First-principles data

## amorphous In-Ga oxide (In:Ga = 1:5), H on metal at an O vacancy holding one H (charge +1)
r2SCAN meta-GGA results
remark: such values missed their lab check, which had only other elements; a learned potential made the glass; some sites aren't minima in HSE06; some sites include a lasting rearrangement of the glass
size of the quadrupole coupling C_Q of ²H (mean over 24 sites): 0.075 MHz
size of the quadrupole coupling C_Q of ²H (lowest of 24 sites): 0.041 MHz
size of the quadrupole coupling C_Q of ²H (highest of 24 sites): 0.100 MHz
scatter (1σ) of the size of the quadrupole coupling C_Q of ²H (over 24 sites): 0.013 MHz
size of the quadrupole coupling C_Q of ²H (mean over the 5 sites where it's bonded to 1 Ga): 0.074 MHz
size of the quadrupole coupling C_Q of ²H (mean over the 13 sites where it's bonded to 2 Ga): 0.076 MHz

## amorphous In-Ga-Zn oxide (In:Ga:Zn = 1:1:4), hydroxyl's H at interstitial H (charge -1; with two electrons trapped on metals)
HSE06 on r2SCAN geometries results
remark: such values missed their lab check, which had only other elements; a learned potential made the glass; most sites may ionize in a larger cell; some sites aren't minima in HSE06; some sites include a lasting rearrangement of the glass; most sites are probably less stable than at charge +1
size of the quadrupole coupling C_Q of ²H (mean over 26 sites): 0.241 MHz
size of the quadrupole coupling C_Q of ²H (lowest of 26 sites): 0.142 MHz
size of the quadrupole coupling C_Q of ²H (highest of 26 sites): 0.314 MHz
scatter (1σ) of the size of the quadrupole coupling C_Q of ²H (over 26 sites): 0.050 MHz
size of the quadrupole coupling C_Q of ²H (mean over the 5 sites where its O is bonded to 1 Ga and 2 Zn): 0.236 MHz
size of the quadrupole coupling C_Q of ²H (mean over the 3 sites where its O is bonded to 1 In and 1 Zn): 0.249 MHz

## amorphous In-Ga-Zn-O (In:Ga:Zn = 2:1:3), hydroxyl's H at interstitial H (charge -1; with two electrons trapped on metals)
LAK on r2SCAN geometries results
remark: such values missed their lab check, which had only other elements; a learned potential made the glass; most sites may ionize in a larger cell; some sites aren't minima in HSE06; most sites include a lasting rearrangement of the glass; most sites are probably less stable than at charge +1
size of the quadrupole coupling C_Q of ²H (mean over the 4 sites where its O is bonded to 3 Zn): 0.202 MHz

## amorphous In-Ga-Zn-O (In:Ga:Zn = 4:1:1), hydroxyl's H at interstitial H (charge -1; with two electrons trapped on metals)
LAK on r2SCAN geometries results
remark: such values missed their lab check, which had only other elements; a learned potential made the glass; some sites may ionize in a larger cell; some sites aren't minima in HSE06; most sites include a lasting rearrangement of the glass; most sites are probably less stable than at charge +1
size of the quadrupole coupling C_Q of ²H (mean over 30 sites): 0.241 MHz
size of the quadrupole coupling C_Q of ²H (lowest of 30 sites): 0.134 MHz
size of the quadrupole coupling C_Q of ²H (highest of 30 sites): 0.299 MHz
scatter (1σ) of the size of the quadrupole coupling C_Q of ²H (over 30 sites): 0.049 MHz
size of the quadrupole coupling C_Q of ²H (mean over the 7 sites where its O is bonded to 2 In): 0.221 MHz
size of the quadrupole coupling C_Q of ²H (mean over the 7 sites where its O is bonded to 2 In and 1 Zn): 0.242 MHz

## amorphous In-Ga-Zn oxide (In:Ga:Zn = 3:1:2), hydroxyl's H at interstitial H (charge -1; with two electrons trapped on metals)
r2SCAN meta-GGA results
remark: such values missed their lab check, which had only other elements; a learned potential made the glass; most sites may ionize in a larger cell; some sites aren't minima in HSE06; some sites include a lasting rearrangement of the glass; most sites are probably less stable than at charge +1
size of the quadrupole coupling C_Q of ²H (mean over 28 sites): 0.250 MHz
size of the quadrupole coupling C_Q of ²H (lowest of 28 sites): 0.117 MHz
size of the quadrupole coupling C_Q of ²H (highest of 28 sites): 0.300 MHz
scatter (1σ) of the size of the quadrupole coupling C_Q of ²H (over 28 sites): 0.043 MHz
size of the quadrupole coupling C_Q of ²H (mean over the 8 sites where its O is bonded to 2 In and 1 Zn): 0.266 MHz
size of the quadrupole coupling C_Q of ²H (mean over the 5 sites where its O is bonded to 1 In and 1 Ga): 0.270 MHz

## amorphous In-Ga-Zn oxide (In:Ga:Zn = 2:1:1), H on metal at an O vacancy holding one H (charge -1; with two electrons trapped on metals)
LAK on r2SCAN geometries results
remark: such values missed their lab check, which had only other elements; a learned potential made the glass; most sites may ionize in a larger cell; some sites aren't minima in HSE06; some sites include a lasting rearrangement of the glass; most sites are probably less stable than at charge +1
size of the quadrupole coupling C_Q of ²H (mean over 34 sites): 0.062 MHz
size of the quadrupole coupling C_Q of ²H (lowest of 34 sites): 0.026 MHz
size of the quadrupole coupling C_Q of ²H (highest of 34 sites): 0.096 MHz
scatter (1σ) of the size of the quadrupole coupling C_Q of ²H (over 34 sites): 0.019 MHz
size of the quadrupole coupling C_Q of ²H (mean over the 3 sites where it's bonded to 1 In): 0.058 MHz
size of the quadrupole coupling C_Q of ²H (mean over the 5 sites where it's bonded to 2 In): 0.054 MHz

## In2O3 in the amorphous phase, H on metal at an O vacancy holding two H (charge 0)
HSE06 on r2SCAN geometries results
remark: such values missed their lab check, which had only other elements; a learned potential made the glass; some sites aren't minima in HSE06; some sites include a lasting rearrangement of the glass
size of the quadrupole coupling C_Q of ²H (mean over 14 sites): 0.051 MHz
size of the quadrupole coupling C_Q of ²H (lowest of 14 sites): 0.020 MHz
size of the quadrupole coupling C_Q of ²H (highest of 14 sites): 0.070 MHz
scatter (1σ) of the size of the quadrupole coupling C_Q of ²H (over 14 sites): 0.012 MHz
size of the quadrupole coupling C_Q of ²H (mean over the 8 sites where it's bonded to 2 In): 0.056 MHz
size of the quadrupole coupling C_Q of ²H (mean over the 4 sites where it's bonded to 3 In): 0.040 MHz

## amorphous ternary oxide containing gallium and zinc in a mole ratio of 1 to 1, H on metal at interstitial H (charge -1)
LAK on r2SCAN geometries results
remark: such values missed their lab check, which had only other elements; a learned potential made the glass; some sites aren't minima in HSE06; some sites include a lasting rearrangement of the glass; most sites probably have a lower form
size of the quadrupole coupling C_Q of ²H (mean over the 19 sites where it's bonded to 2 Zn): 0.060 MHz